BLYP gives TiHf₅Zr₃ (P6̄2m) a density of states within about 0.4 eV of the Fermi energy of 1.088 states/eV per atom.
r²SCAN+D3(BJ) gives a two-dimensional crystal of niobium ditelluride (P6₃/mmc) (1 layer) a formation enthalpy of -0.39 eV/atom.
HSE06 gives the (100) surface of Hf2PdSi2 (C2/m) (13.4 Å film) a calculated electronic band gap of 0.00 eV.
PBEsol gives a Cd substitutional on Co (Cd(Co)) in zinc cobaltite (I4₁/amd) (1 in 8) a substitutional energy of 1.93 eV.